Calculated properties

Within mBEEF, SnMoO$_{4}$ [I4$_{1}$md, No. 109] is found to have a net magnetic moment μ of 0.33 μB per atom.
Rh5Fe [P4/mmm] was studied in DFT (PBEsol) (remark: not the ground state), where its net magnetic moment μ equals 0.40 μB per atom.
Within DFT-LDA, Cu2MoCl6 [R-3] (+1.5% biaxial strain in the (0001) plane, other dimensions held) is found to have a net magnetic moment μ of 0.22 μB per atom.
Within DFT (PBEsol), DyRuNi [Imma, No. 74] ((100) biaxial strain, ε = -3.6%) (remark: doubtful: the cells may be in different spin or electronic states, so their differences needn't come from the stated change) is found to have a net magnetic moment μ of 1.63 μB per atom.
Within DFT (PBEsol), UNi$_{2}$Al$_{3}$ [P6/mmm, No. 191] (remark: not the ground state) is found to have a net magnetic moment μ of 0.27 μB per atom.
Within DFT (PBEsol), LaFe [Cmcm, No. 63] (remark: doubtful: it relaxed to a cell whose proportions differ from the given one's by over 8%) is found to have a net magnetic moment μ of 0.48 μB per atom.
Within TASK, CePt$_{2}$Zn$_{3}$ [P6/mmm, No. 191] is found to have a net magnetic moment μ of 0.17 μB per atom.
Within DFT (r2SCAN), MnCo$_{4}$In$_{3}$ [R$\bar{3}$m, No. 166] (+1.5% biaxial (0001) strain at constant perpendicular cell length) is found to have a net magnetic moment μ of 0.98 μB per atom.